Calculated properties

With r2SCAN+rVV10//rev-vdW-DF2, we obtain for ZrZn<sub>22</sub> (Fd-3m, cubic) (remark: not checked against measurements) a harmonic-level free energy change on formation from the elements at 200 °C of -0.079 eV per atom, a harmonic-level free energy change on formation from the elements at 300 °C of -0.078 eV per atom and a harmonic-level free energy change on formation from the elements at 400 °C of -0.078 eV per atom. Calculations on wurtzite GaN with Gd on 8.33% of the cation sites ((0001) film at +1% biaxial strain, one quasi-random Ga44Gd4N48 cell, single domain) with r2SCAN+rVV10 (remark: not checked against measurements) yield a piezoelectric coefficient e<sub>33</sub> of 1.20 C m⁻², a piezoelectric coefficient e<sub>31</sub> of -0.41 C m⁻², a piezoelectric coefficient e<sub>15</sub> of -0.26 C m⁻² and a piezoelectric stress constant e<sub>31</sub>,f of a clamped thin film of -0.80 C m⁻². Calculations on a Ga atom (bonded to 3 C) of gaseous triethylgallium (GaEt3) (gas phase, single molecule) with r2SCAN ΔSCF on r2SCAN+rVV10 geometries (remark: its lab check passed, but lacked some of these elements) yield a Ga 2p3/2 core-level shift with respect to Ga bound to 3 C in gaseous Ga(CH3)3 of -0.40 eV, an initial-state part of the Ga 2p3/2 shift (relative to Ga bonded to 3 C in gaseous GaMe3) of -0.13 eV and a final-state (screening) part of the Ga 2p3/2 shift (relative to Ga bonded to 3 C in gaseous GaMe3) of -0.27 eV. With r2SCAN-D4//ωB97X-D3(BJ), we obtain for the gas-phase electron-impact dissociative ionization MoH<sub>2</sub>F<sub>3</sub> + e⁻ → MoH<sub>2</sub>F<sub>2</sub>⁺ (rearranged) + F + 2e⁻ (remark: not checked against measurements) a thermodynamic threshold energy at 0 K of 13.56 eV.